Ru2NiPtO8 [Immm]
functional: r²SCAN
V/N: 10.3 A^3/atom